{"formula": "KAsO2", "sg": "Pbcm", "case": "at 300 K", "xc": "DFT (r2SCAN)", "median mean free path of heat carriers [nm]": 9.2, "median group velocity of heat-carrying phonons [km/s]": 2.3, "median heat-carrier lifetime [ps]": 4.1}
{"formula": "Ba₂SrIn₂As₄", "sg": "C2/m", "case": "evaluated at temperature T = 300 K", "xc": "r²SCAN+rVV10", "median mean free path of heat carriers [nm]": 23, "median group velocity of heat-carrying phonons [km/s]": 1.8, "median heat-carrier lifetime [ps]": 12}